1. monoclinic strontium gadolinium molybdenum oxide Sr₂GdMoO₆ (P2₁/c): r²SCAN ΔEf -3.01 eV/atom
2. rhombohedral indium molybdenum oxide In₆MoO₁₂ (R-3), substitutional vanadium on the indium site: the study of a defect (r2SCAN, against HSE06's band edges) defect formation energy for a midgap Fermi level, minimized over the allowed atomic chemical potentials -1.25 eV
3. tetragonal magnesium cadmium zinc selenide MgCdZn₂Se₄ (I-4), neutral vacant selenium site, at the Se-rich extreme: HSE formation energy 3.59 eV
4. monoclinic potassium vanadium oxide KV₃O₇ (C2/m): r2SCAN+U (remark: the magnetic order is undecided) total magnetic moment per atom 0.18 μB per atom